DFT results

Formula; Functional; Result
Fe₃Al₂Si₄(001) (Cmcm) on ZrSe₃(101) (P2₁/m); r2SCAN+rVV10; "shortest nearest-neighbor distance across the interface 2.30 angstrom; interfacial dipole -1.19 eV"
YSi₂(001) (I4₁/amd) on ScNiBi(100) (F-43m); r2SCAN+rVV10; "shortest nearest-neighbor distance across the interface 2.22 angstrom; interfacial dipole 0.79 eV"
Fe(100) (Im-3m) on NiO(100) (Fm-3m); r2SCAN+rVV10; "shortest nearest-neighbor distance across the interface 1.97 angstrom; interfacial dipole 0.24 eV"
YbHg(111) (Pm-3m) on MgAl₂C₂(0001) (P-3m1); r2SCAN+rVV10; "shortest nearest-neighbor distance across the interface 2.73 angstrom; interfacial dipole 0.41 eV"
B₁₃C₂(01-12) (R-3m) on MgGeP₂(100) (I-42d); r2SCAN+rVV10; "shortest nearest-neighbor distance across the interface 1.89 angstrom; interfacial dipole -0.17 eV"
NiS(11-20) (R3m) on Y₂Si₂O₇(110) (C2/m); r2SCAN+rVV10; "shortest nearest-neighbor distance across the interface 2.03 angstrom; interfacial dipole 1.42 eV"
Ni₃Ge(110) (Pm-3m) on CdZnTe₂(112) (P-4m2) [zincblende (110)]; r2SCAN+rVV10; "shortest nearest-neighbor distance across the interface 2.42 angstrom; interfacial dipole -0.29 eV"
Sb₂Te(0001) (P-3m1) on RbSmS₂(0001) (R-3m); r2SCAN+rVV10; "shortest nearest-neighbor distance across the interface 3.79 angstrom; interfacial dipole 1.97 eV"
IrSi(101) (Pnma) on PbSe(100) (Fm-3m); r2SCAN+rVV10; "shortest nearest-neighbor distance across the interface 2.32 angstrom; interfacial dipole 0.82 eV"
NiSb(10-10) (P6₃/mmc) on NdRhO₃(100) (Pnma); r2SCAN+rVV10; "shortest nearest-neighbor distance across the interface 2.14 angstrom; interfacial dipole 0.19 eV"
LaPt₂(111) (Fd-3m) on MgPdF₆(01-12) (R-3); r2SCAN+rVV10; shortest nearest-neighbor distance across the interface 2.14 angstrom
P42/nmc Nb4O5(101) on P63/mmc Li3P(10-11); r2SCAN+rVV10; "shortest nearest-neighbor distance across the interface 1.74 angstrom; interfacial dipole 1.51 eV"
Co₂Si(101) (Pnma) on FePt(100) (P4/mmm); r2SCAN+rVV10; "shortest nearest-neighbor distance across the interface 2.30 angstrom; Φ(Co₂Si) − Φ(FePt) 1.09 eV"
Cmcm ZrSi(010) on Cmce BaB2Se6(001); r2SCAN+rVV10; "shortest nearest-neighbor distance across the interface 2.29 angstrom; interfacial dipole 0.26 eV"
HfW₂(110) (Fd-3m) on Bi₄Si₃O₁₂(110) (I-43d); r2SCAN+rVV10; "shortest nearest-neighbor distance across the interface 1.95 angstrom; interfacial dipole -0.21 eV"
Co₂Si(100) (Pnma) on Y₂SiO₅(20-1) (C2/c); r2SCAN+rVV10; "shortest nearest-neighbor distance across the interface 1.85 angstrom; interfacial dipole 0.75 eV"